crystal & symmetry & case & functional & result \\
\hline
Pb3O4 (lead(II,IV) oxide) & Pbam & - & r²SCAN & κ_lat along the a axis at room temperature from the phonon Boltzmann equation in r2SCAN 1.49 W/(m·K); lattice thermal conductivity along the b axis at room temperature (BTE, r2SCAN) 1.28 W/(m·K); c-axis lattice thermal conductivity at room temperature from the Boltzmann transport equation with r2SCAN 2.99 W/(m·K); MFP below which phonons contribute 50% of κ_lat at room temperature (r²SCAN, BTE) 6.5 nm; direction-averaged phonon thermal conductivity of the isotopically pure crystal at room temperature from the Boltzmann transport equation with r2SCAN 1.92 W/(m·K); 4ph scattering rate Γ_4ph normalised by the total rate for heat-carrying modes at room temperature (BTE with r2SCAN force constants) 16.3 % \\
Sc2SbS & P6_3/mmc & spin-orbit: if heavy & the Boltzmann equation for a metal (r2SCAN, scaled by Ziman's formula, with PBEsol's spin-orbit correction) & Ziman resistivity ρ_e-ph at T = 77 K (r²SCAN plus SOC correction, if any) 5.22 μΩ-cm \\
CuNiGeO4 & Imma & - & r2SCAN+U & ν (strongest IR line) 408 cm-1; integrated molar absorption coefficient of the strongest IR line 1341 km/mol per formula unit; summed intensity of all IR-active modes per unit volume 57.99 km/mol per Å³; fraction of the total IR intensity in the strongest line 32 %; ω_max(Γ) without LO-TO splitting 712 cm-1 \\
AgZn2GaTe4 & Cm & - & HSE06 with spin-orbit coupling where it matters, over all directions & electron band mass 0.16 m₀ \\